DFT results

## amorphous SiO2 with a surface OH density of 4.1 nm⁻², C atom (in C3H10N, which has no bond to the surface; bonded to 2 H, N and C) of reacted HNEtMe (turned into C3H10N (with H from the slab, with no bond to the surface)), adsorbate coverage of 0.69 per nm²
r²SCAN+rVV10 results
remark: one small patch, and a learned potential made the glass; the surface is metastable, as it has a lower form; other products may be lower
C–H bond length: 1.09 Å
C–N bond length: 1.49 Å
C-C bond distance: 1.52 Å
vertical position with respect to the top non-H surface atom prior to adsorption: -0.3 Å

## Si(100)-2×1 surface saturated with H–Si–Si–NH2 dimers, all oriented the same way within a row, C atom (bonded to 3 H and In; one of 3 alike) of intact adsorbed InMe3, adsorbate coverage of 0.85 per nm²
r²SCAN+rVV10 results
C–H bond length: 1.09 Å
C–In bond length: 2.20 Å
vertical position with respect to the top non-H surface atom prior to adsorption: 1.7 Å